Within r2SCAN, Al2Se2Y5 [Cmce] is found to have a mean atoms-in-molecules (AIM) basin volume for Y of 18.5 Å3, a mean atoms-in-molecules (AIM) basin volume for Al of 33.1 Å3 and a mean atoms-in-molecules (AIM) basin volume for Se of 33.5 Å3.

CaLa4Y3Te8 [R-3m] was studied in r²SCAN+rVV10, where its mean atoms-in-molecules (AIM) basin volume for Ca equals 14.2 Å3, its mean atoms-in-molecules (AIM) basin volume for La equals 25.0 Å3, its mean atoms-in-molecules (AIM) basin volume for Y equals 17.4 Å3 and its mean atoms-in-molecules (AIM) basin volume for Te equals 42.3 Å3.

Ag2GeO6Te [P-31c] was studied in r2SCAN, where its mean atoms-in-molecules (AIM) basin volume for Ag equals 18.0 Å3, its mean atoms-in-molecules (AIM) basin volume for Ge equals 6.1 Å3, its mean atoms-in-molecules (AIM) basin volume for Te equals 8.9 Å3 and its mean atoms-in-molecules (AIM) basin volume for O equals 12.9 Å3.

Bi2Nb3S6 [P6_3/mcm] was studied in r2SCAN, where its mean atoms-in-molecules (AIM) basin volume for Bi equals 36.5 Å3, its mean atoms-in-molecules (AIM) basin volume for Nb equals 12.9 Å3 and its mean atoms-in-molecules (AIM) basin volume for S equals 23.2 Å3.

K5BaZrAs4 [Cc] was studied in r²SCAN+rVV10, where its mean atoms-in-molecules (AIM) basin volume for K equals 24.4 Å3, its mean atoms-in-molecules (AIM) basin volume for Ba equals 31.2 Å3, its mean atoms-in-molecules (AIM) basin volume for Zr equals 17.2 Å3 and its mean atoms-in-molecules (AIM) basin volume for As equals 51.3 Å3.

Within r²SCAN+U, Br6MgNaNp [P-31c] is found to have a mean atoms-in-molecules (AIM) basin volume for Na of 10.4 Å3, a mean atoms-in-molecules (AIM) basin volume for Mg of 6.0 Å3, a mean atoms-in-molecules (AIM) basin volume for Np of 22.4 Å3 and a mean atoms-in-molecules (AIM) basin volume for Br of 41.1 Å3.

Within r²SCAN+U, NiO3Tl perovskite [P2_1/c] is found to have a mean atoms-in-molecules (AIM) basin volume for Tl of 14.4 Å3, a mean atoms-in-molecules (AIM) basin volume for Ni of 7.5 Å3 and a mean atoms-in-molecules (AIM) basin volume for O of 10.6 Å3.

Within r2SCAN, AgOZr3 [Cmcm] is found to have a mean atoms-in-molecules (AIM) basin volume for Zr of 17.1 Å3, a mean atoms-in-molecules (AIM) basin volume for Ag of 26.1 Å3 and a mean atoms-in-molecules (AIM) basin volume for O of 10.6 Å3.

K2AgPS4 [P-1] was studied in r²SCAN+rVV10, where its mean atoms-in-molecules (AIM) basin volume for K equals 21.6 Å3, its mean atoms-in-molecules (AIM) basin volume for Ag equals 21.6 Å3, its mean atoms-in-molecules (AIM) basin volume for P equals 10.4 Å3 and its mean atoms-in-molecules (AIM) basin volume for S equals 31.0 Å3.

Ag4La5Sc4 [I4/m] was studied in r2SCAN, where its mean atoms-in-molecules (AIM) basin volume for La equals 29.2 Å3, its mean atoms-in-molecules (AIM) basin volume for Sc equals 18.0 Å3 and its mean atoms-in-molecules (AIM) basin volume for Ag equals 36.1 Å3.

Ag2BrCl2Cs [P2_1/m] was studied in r²SCAN+rVV10, where its mean atoms-in-molecules (AIM) basin volume for Cs equals 37.8 Å3, its mean atoms-in-molecules (AIM) basin volume for Ag equals 20.3 Å3, its mean atoms-in-molecules (AIM) basin volume for Br equals 32.6 Å3 and its mean atoms-in-molecules (AIM) basin volume for Cl equals 30.9 Å3.

Bi3Cr4LaO12 [Pm] was studied in r²SCAN+U, where its mean atoms-in-molecules (AIM) basin volume for La equals 16.9 Å3, its mean atoms-in-molecules (AIM) basin volume for Bi equals 16.3 Å3, its mean atoms-in-molecules (AIM) basin volume for Cr equals 7.5 Å3 and its mean atoms-in-molecules (AIM) basin volume for O equals 11.5 Å3.